First-principles data

## bare Ge(100) slab with buckled Ge–Ge dimers in p(2×2) periodicity, reaction B2H6 → B2H5* + H*, at a gas pressure of 10 Pa, in a 1.28 nm² simulation cell
transition-state theory on r2SCAN+rVV10 results
remark: this method missed its lab check on sticking probabilities; a lower path may exist; other bonds change too; the product can fall back, so it assumes a further step that takes 1 s
log10 of the net rate per site in s⁻¹ at 150 °C, ignoring competing reactions: -0.2
log10 of the net rate per site in s⁻¹ at 250 °C, ignoring competing reactions: 0.1
log10 of the net rate per site in s⁻¹ at 350 °C, ignoring competing reactions: -1.0
log10 of the net rate per site in s⁻¹ at 450 °C, ignoring competing reactions: -2.4

## H2S adsorbed on hydroxylated monoclinic HfO2(001), with 7.6 bridging OH per nm², coverage 0.95 per nm², intact
r2SCAN+rVV10 results
adsorbate net charge from Bader analysis: 0.05 e
vacuum level shift ΔE_vac due to adsorption: -0.18 eV

## In2O3 in the amorphous state, O atom (bonded to 3 In at 2.08 to 2.38 Å), melt-quench model no. 4, without defects
r2SCAN results
remark: such values missed their lab check; a learned potential made the glass
oxygen-17 quadrupolar coupling C_Q: 3.95 MHz
asymmetry parameter of the nuclear quadrupole interaction: 0.58

## polar Pca2₁ phase of HfO2 with 3.12 cat.% Sr and compensating vacancies on 1.56% of O sites, film orientation (111), -1% biaxial strain, Hf31SrO63 simulation cell, one quasi-random structure
r2SCAN results
remark: not checked against measurements
direction-averaged clamped-strain static permittivity: 21.1
film k value (static, out-of-plane, fixed strain): 22.3
tr(ε_∞)/3: 4.66
low-frequency dielectric constant along [100], the long axis, at constant strain: 18.9
low-frequency dielectric constant along [010], clamped cell: 22.2
static dielectric tensor component ε_33 at fixed strain, with 3 along the polar axis c: 22.1

## SiHCl3 on unpassivated C54-TiSi2(001), molecular adsorption, coverage 0.64 nm⁻²
optB88-vdW results
remark: not checked against measurements; the thin slab distorts; the surface is metastable, as it has a lower form; at best metastable, as a reacted form is lower in r2SCAN+rVV10
ΔE_ads (negative means binding): -0.85 eV

## hexafluoroacetylacetone (enol) adsorbed on bare TiN(100), coverage 0.86 per nm², reacted: split into C5H2O2F5 (on Ti) and F (on Ti), 1 C-F bond opened
rev-vdW-DF2 results
remark: the same calculation in r2SCAN+rVV10 missed its lab check; other products may be lower
energy of reactive adsorption from the gas phase, negative for exothermic adsorption: -3.59 eV

## α-cristobalite SiO2(101) slab bearing 4.9 NH2 per square nanometer of surface, band of the rock of CH3 bonded to Si (the 2nd highest in wavenumber of 3 such; 2 modes per cell) at the reacting site after the step N-H* + SiMe3(NMe2) → N-SiMe3* + HNMe2, A_cell = 1.6 nm²
rev-vdW-DF2 results
remark: not checked against measurements; one of several forms of this termination; the product may have lower forms
surface-normal component of the infrared intensity per cell: 2.2 km/mol

## the gas-phase dissociation MoO2(Me-amd)⁺ → MoO2 + Me-amd⁺ (rearranged), Me-amd: N,N'-dimethylacetamidinato
ωB97M-V//ωB97X-D3(BJ) results
remark: not checked against measurements
E_diss at 0 K: 5.88 eV